Simulation summary

When the gas-phase dissociative electron attachment e⁻ + Ta(NtBu)(OH) → Ta(OH)⁻ + NtBu is calculated with B2GP-PLYP-D3(BJ)//ωB97X-D3(BJ) (remark: not checked against measurements), the thermochemical onset at 0 K is 5.98 eV. We ran CCSD(T)//ωB97X-D3(BJ) on the gas-phase dissociative ionization e⁻ + HfH4 → HfH3 + H⁺ + 2 e⁻ (remark: not checked against measurements) and found that its thermochemical onset at 0 K is 16.98 eV. When the gas-phase dissociative electron attachment e⁻ + IrCl(OH) → IrCl + OH⁻ is calculated with B2GP-PLYP-D3(BJ)//ωB97X-D3(BJ) (remark: not checked against measurements), the thermochemical onset at 0 K is 2.06 eV. We ran r2SCAN-D4//ωB97X-D3(BJ) on the polar dissociation of an isolated RuBr(CO)<sub>4</sub> molecule to Ru(CO)<sub>4</sub>⁺ and Br⁻ by electron impact (remark: not checked against measurements) and found that its thermochemical onset at 0 K is 6.86 eV.